r2SCAN+rVV10 on r2SCAN geometries gives an Pb atom dissolved interstitially in amorphous SiO2 (Fermi level at mid-gap) (remark: not checked against measurements; a learned potential made the glass) a q of the most stable charge state of 1 e.

PBEsol gives wurtzite Al0.75Sc0.25N with La on 8.33% of the cation sites (stress-free, one quasi-random Al32Sc12La4N48 cell, single domain) (remark: not checked against measurements) a piezoelectric coefficient e33 of 2.44 C m⁻², a piezoelectric coefficient e31 of -0.67 C m⁻², a piezoelectric coefficient e15 of -0.44 C m⁻² and an e31,f of -2.02 C m⁻².

r2SCAN predicts that a Zn atom (bonded to 4 O; 2.50 Å from the defect) at interstitial H (charge +1; as a hydroxyl; nearest metals Zn at 2.4 Å, In at 2.5 Å, Zn at 2.5 Å, In at 2.6 Å and In at 2.6 Å) in a-In–Ga–Zn–O with cation ratio In:Ga:Zn = 4:2:3 (remark: not checked against measurements; a learned potential made the glass; without the cell's charged background, about 0.2 eV higher per unit of positive charge; with the core hole its sign may differ) has a Zn 1s binding energy shift without final-state effects, relative to the Zn average in the defect-free film of 0.22 eV and an initial-state contribution to the Zn 1s binding energy shift, referenced to the same atom with no defect present of 0.28 eV.

RPBE//rev-vdW-DF2 predicts that SiBrN(CH3)2* → N(CH3)2* + SiBr* on Si-terminated C54-TiSi2(111) (remark: not checked against measurements) has a reaction energy E_rxn, non-interacting separate adsorbates of 0.28 eV.